Within r2SCAN-L, ZnYSn2 (P4/mmm, No. 123) (at the lattice parameters of MgYSn2) is found to have a calculated band gap of 0.00 eV.
Within GW (G₀W₀@r2SCAN), Mg2Zn2SeS3 (C2) is found to have a calculated band gap of 4.15 eV.
Within r2SCANh+SOC, YTiNO2 (I2_12_12_1, No. 24) is found to have a calculated band gap of 2.41 eV.
Within DFT-LDA, Y4Ti4Pb3Ge (I4mm, No. 107) is found to have a calculated band gap of 0.00 eV.
Zr3S2Se4 (P3m1, No. 156) was studied in DFT-LDA, where its calculated band gap equals 0.28 eV.
In2GaBBi2Sb2 (Pmm2, No. 25) was studied in LAK, where its calculated band gap equals 0.00 eV.
Y2LuGaO (P4/mmm, No. 123) (pressure: 15 GPa) was studied in HSE06 hybrid DFT, where its calculated band gap equals 0.00 eV.
Within r2SCAN meta-GGA, Ta3C2P (P6_3/mmc, No. 194) is found to have a calculated band gap of 0.00 eV.